When the removal of one surface atom as CoCl3(g) on Cl/Co(0001) with 14.3 Cl atoms nm⁻² adsorbed on the originally clean surface (0.63 nm^2 surface supercell) is calculated with RPBE//r2SCAN+rVV10 (remark: not checked against measurements; a rebuilt layer, which a real surface needn't reach; an upper bound), the minimum removal energy over the sites sampled, any ligands coming from the surface is -0.22 eV.
When the removal of one surface atom as HfF4(g) on rearranged form of fluorinated monoclinic HfO2(-111), with F, after adsorbing 4.6 HF per nm² (1.31 nm² cell) is calculated with RPBE//r2SCAN+rVV10 (remark: not checked against measurements; a rebuilt layer, which a real surface needn't reach; an upper bound), the minimum removal energy over the sites sampled, any ligands coming from the surface is 0.50 eV.
We ran RPBE//r2SCAN+rVV10 on the removal of one surface atom as AlF3(g) on AlN(0001) with 3 F per 4 outermost Al atoms, after adsorbing 6.0 HF per nm² (1.00 nm^2 surface supercell) (remark: not checked against measurements; a rebuilt layer, which a real surface needn't reach; an upper bound; the polar slab has an unscreened field) and found that its minimum removal energy over the sites sampled, any ligands coming from the surface is 1.58 eV.
We ran HSE06//r2SCAN+rVV10 on the removal of one surface atom as SiI4(g) on H-terminated 4H-SiC(0001̄) (one H per top C) with 6.1 H per nm² replaced by I (0.98 nm^2 surface supercell) (remark: not checked against measurements; an upper bound; on the hexagonally stacked one of this polytype's two terraces) and found that its minimum removal energy over the sites sampled, any ligands coming from the surface is 3.25 eV.
We ran rev-vdW-DF2//r2SCAN+rVV10 on the removal of one surface atom as CCl2(g) on Cl adsorbed on clean diamond C(100)-2×1 with unbuckled dimers, 15.8 atoms/nm² (1.01 nm^2 surface supercell) (remark: not checked against measurements; a rebuilt layer, which a real surface needn't reach; an upper bound; r2SCAN+rVV10's magnetism here may be an artefact) and found that its minimum removal energy over the sites sampled, any ligands coming from the surface is 6.00 eV.
When the removal of one surface atom as Ag(g) on O/Ag(100) with 6.0 O atoms nm⁻² adsorbed on the originally clean surface (1.33 nm^2 surface supercell) is calculated with rev-vdW-DF2//r2SCAN+rVV10 (remark: not checked against measurements; an upper bound), the minimum removal energy over the sites sampled, any ligands coming from the surface is 2.86 eV.
We ran rev-vdW-DF2//r2SCAN+rVV10 on the removal of one surface atom as LaCl3(g) on hexagonal La₂O₃(0001), initially bare, with 5.8 O per nm² each replaced by 2 Cl (1.20 nm^2 surface supercell) (remark: not checked against measurements; a rebuilt layer, which a real surface needn't reach; an upper bound) and found that its minimum removal energy over the sites sampled, any ligands coming from the surface is 5.83 eV.
When the removal of one surface atom as H2O(g) on fluorinated alpha-Al₂O₃(0001) with 15.3 bridging F/nm², following adsorption of 4.4 HF/nm² (1.37 nm^2 surface supercell) is calculated with HSE06//r2SCAN+rVV10 (remark: not checked against measurements; a rebuilt layer, which a real surface needn't reach; an upper bound), the minimum removal energy over the sites sampled, any ligands coming from the surface is 1.37 eV.
We ran HSE06//r2SCAN+rVV10 on the removal of one surface atom as GeCl2(g) on Ge(111) surface with each top-layer Ge bonded to one Cl, after 21.7 O/nm² are adsorbed (1.25 nm^2 surface supercell) (remark: not checked against measurements; a rebuilt layer, which a real surface needn't reach; an upper bound) and found that its minimum removal energy over the sites sampled, any ligands coming from the surface is 5.04 eV.
When the removal of one surface atom as GaF3(g) on GaN (101̄0) slab with every top Ga bonded to one F and every top N to one H, after 3.0 N/nm² were exchanged, each N for 3 F (0.99 nm^2 surface supercell) is calculated with HSE06//r2SCAN+rVV10 (remark: not checked against measurements; a rebuilt layer, which a real surface needn't reach; an upper bound), the minimum removal energy over the sites sampled, any ligands coming from the surface is 1.86 eV.
We ran HSE06//r2SCAN+rVV10 on the removal of one surface atom as TiCl4(g) on SrO-ended tetragonal SrTiO₃(001) after HCl adsorption at 14.9 per nm² on the bare surface (1.21 nm^2 surface supercell) (remark: not checked against measurements; a lower structure may exist; a rebuilt layer, which a real surface needn't reach; an upper bound) and found that its minimum removal energy over the sites sampled, any ligands coming from the surface is 4.72 eV.
We ran r2SCAN+rVV10 on the removal of one surface atom as NF3(g) on initially bare ZrN(100), after replacing 9.5 N per nm² by 3 F each (0.84 nm² cell) (remark: not checked against measurements; a rebuilt layer, which a real surface needn't reach; an upper bound; its electronic state is in doubt) and found that its minimum removal energy over the sites sampled, any ligands coming from the surface is 18.13 eV.
When the removal of one surface atom as GaH(g) on clean GaAs(110) surface after uptake of 5.9 H atoms/nm² (1.35 nm^2 surface supercell) is calculated with RPBE//r2SCAN+rVV10 (remark: not checked against measurements; an upper bound), the minimum removal energy over the sites sampled, any ligands coming from the surface is 2.57 eV.
We ran r2SCAN+rVV10 on the removal of one surface atom as H2O(g) on structurally rearranged, initially clean (001) face of monoclinic ZrO₂ that has adsorbed 11.2 HBr molecules per square nanometer (1.07 nm^2 surface supercell) (remark: not checked against measurements; a rebuilt layer, which a real surface needn't reach; an upper bound) and found that its minimum removal energy over the sites sampled, any ligands coming from the surface is 1.55 eV.
We ran r2SCAN+rVV10 on the removal of one surface atom as SiF2(g) on initially bare Si(111), with adatoms and rest atoms (2×2), after adsorbing 7.8 HF per nm² (1.53 nm² cell) (remark: not checked against measurements; a rebuilt layer, which a real surface needn't reach; an upper bound) and found that its minimum removal energy over the sites sampled, any ligands coming from the surface is 1.69 eV.
We ran HSE06//r2SCAN+rVV10 on the removal of one surface atom as MgF2(g) on fluorinated MgO(111) surface, 13.1 bridge-bonded F per nm², carrying 4.4 adsorbed HF per nm² (0.92 nm^2 surface supercell) (remark: not checked against measurements; a rebuilt layer, which a real surface needn't reach; an upper bound) and found that its minimum removal energy over the sites sampled, any ligands coming from the surface is 4.63 eV.